1. Rb2Si4O9 (space group P63/m): DFT-r2SCAN F_vib including zero-point energy at 50 K 90 meV/atom, F_vib including zero-point energy at 100 K 89 meV/atom, F_vib including zero-point energy at 200 K 81 meV/atom, F_vib including zero-point energy at 298 K 66 meV/atom, F_vib including zero-point energy at 600 K -8 meV/atom, F_vib including zero-point energy at 1000 K -158 meV/atom
2. Rb2LiGaF6 (rubidium lithium gallium fluoride) (space group R-3m): DFT-r2SCAN F_vib including zero-point energy at 50 K 44 meV/atom, F_vib including zero-point energy at 100 K 41 meV/atom, F_vib including zero-point energy at 200 K 26 meV/atom, F_vib including zero-point energy at 298 K 2 meV/atom, F_vib including zero-point energy at 600 K -113 meV/atom, F_vib including zero-point energy at 1000 K -323 meV/atom
3. Ba5SrO6 (barium strontium oxide) (space group C2/m): DFT-r2SCAN F_vib including zero-point energy at 50 K 31 meV/atom, F_vib including zero-point energy at 100 K 26 meV/atom, F_vib including zero-point energy at 200 K 6 meV/atom, F_vib including zero-point energy at 298 K -25 meV/atom, F_vib including zero-point energy at 600 K -164 meV/atom, F_vib including zero-point energy at 1000 K -406 meV/atom
4. rock-salt YSe (space group Fm-3m): DFT-r2SCAN F_vib including zero-point energy at 50 K 24 meV/atom, F_vib including zero-point energy at 100 K 19 meV/atom, F_vib including zero-point energy at 200 K -4 meV/atom, F_vib including zero-point energy at 298 K -38 meV/atom, F_vib including zero-point energy at 600 K -188 meV/atom, F_vib including zero-point energy at 1000 K -446 meV/atom
5. Ba3HfF10 (barium hafnium fluoride) (space group Cmcm): DFT-r2SCAN F_vib including zero-point energy at 50 K 42 meV/atom, F_vib including zero-point energy at 100 K 39 meV/atom, F_vib including zero-point energy at 200 K 23 meV/atom, F_vib including zero-point energy at 298 K -2 meV/atom, F_vib including zero-point energy at 600 K -121 meV/atom, F_vib including zero-point energy at 1000 K -336 meV/atom
6. KVO2(SeO4)·3H2O (space group P21): DFT-r2SCAN F_vib including zero-point energy at 50 K 152 meV/atom, F_vib including zero-point energy at 100 K 150 meV/atom, F_vib including zero-point energy at 200 K 141 meV/atom, F_vib including zero-point energy at 298 K 127 meV/atom, F_vib including zero-point energy at 600 K 54 meV/atom, F_vib including zero-point energy at 1000 K -89 meV/atom
7. AgSbO3 (space group C2/m): DFT-r2SCAN F_vib including zero-point energy at 50 K 62 meV/atom, F_vib including zero-point energy at 100 K 59 meV/atom, F_vib including zero-point energy at 200 K 46 meV/atom, F_vib including zero-point energy at 298 K 26 meV/atom, F_vib including zero-point energy at 600 K -73 meV/atom, F_vib including zero-point energy at 1000 K -260 meV/atom
8. MgAuGa intermetallic (space group P-62m): DFT-r2SCAN F_vib including zero-point energy at 50 K 25 meV/atom, F_vib including zero-point energy at 100 K 19 meV/atom, F_vib including zero-point energy at 200 K -5 meV/atom, F_vib including zero-point energy at 298 K -40 meV/atom, F_vib including zero-point energy at 600 K -191 meV/atom, F_vib including zero-point energy at 1000 K -452 meV/atom
9. Na3Sc(BO3)2 (space group P21/c): DFT-r2SCAN F_vib including zero-point energy at 50 K 84 meV/atom, F_vib including zero-point energy at 100 K 82 meV/atom, F_vib including zero-point energy at 200 K 73 meV/atom, F_vib including zero-point energy at 298 K 56 meV/atom, F_vib including zero-point energy at 600 K -27 meV/atom, F_vib including zero-point energy at 1000 K -190 meV/atom
10. rutile VO2: r²SCAN+U F_vib including zero-point energy at 50 K 71 meV/atom, F_vib including zero-point energy at 100 K 70 meV/atom, F_vib including zero-point energy at 200 K 64 meV/atom, F_vib including zero-point energy at 298 K 50 meV/atom, F_vib including zero-point energy at 600 K -26 meV/atom, F_vib including zero-point energy at 1000 K -182 meV/atom
11. InTaO4 (indium tantalum oxide) (space group C2/m): DFT-r2SCAN F_vib including zero-point energy at 50 K 67 meV/atom, F_vib including zero-point energy at 100 K 65 meV/atom, F_vib including zero-point energy at 200 K 55 meV/atom, F_vib including zero-point energy at 298 K 37 meV/atom, F_vib including zero-point energy at 600 K -53 meV/atom, F_vib including zero-point energy at 1000 K -227 meV/atom
12. Ti5Ge3O (space group P63/mcm): DFT-r2SCAN F_vib including zero-point energy at 50 K 44 meV/atom, F_vib including zero-point energy at 100 K 43 meV/atom, F_vib including zero-point energy at 200 K 31 meV/atom, F_vib including zero-point energy at 298 K 10 meV/atom, F_vib including zero-point energy at 600 K -95 meV/atom, F_vib including zero-point energy at 1000 K -292 meV/atom